Simulation summary

Compound; System; Method; Remark; Mean tilt angle θ of the tails relative to the surface normal [°]
bare (-111) surface of the monoclinic polymorph of ZrO2; ordered monolayer of the carboxylic acid C12H24O3 (R-COOH → RCOO* + H*, R = 11-hydroxyundecyl, H* on a surface anion), 4.51 × 10¹⁴ molecules/cm², 2 per cell; rev-vdW-DF2; "this kind of calculation missed its lab check; such tilts were far too large"; 42.5